Simulation summary

formula	space group	method	remark	magnetic moment per atom [μ_B/atom]
CsBe2As2	I4/mmm	r²SCAN+rVV10	-	0.00
SnGe2O6	P42/mnm	DFT-PBEsol	-	0.00
Cs3Ag3Bi2	R-3m	DFT-PBE	-	0.00
LaHCl	R-3m	rev-vdW-DF2	-	0.00
La2NI	P63/mmc	r²SCAN+rVV10	-	0.00
CsRb2NaW2O8	P-3m1	DFT-r2SCAN	-	0.00
Cs3Ru2Cl9	R3m	r²SCAN+U	-	0.00
RbPd3As2	Cmcm	r²SCAN+rVV10	-	0.00
Ti3PbBi2	P-6m2	DFT-r2SCAN	-	0.00
AlB3O6	C2/c	r²SCAN+rVV10	-	0.00
WMoReB6	P3m1	DFT-r2SCAN	-	0.00
Nowotny–Juza LiZnP	-	r²SCANh	-	0.00
spinel LiTi2O4	Fd-3m	r²SCAN+U	-	0.00
LiHo(CN2)2	C2/c	r²SCAN+rVV10	4f moments left out	0.00
Bi2CoFeO6	P4mm	DFT-PBEsol	-	0.10
BAsO3	Cc	DFT-r2SCAN	-	0.00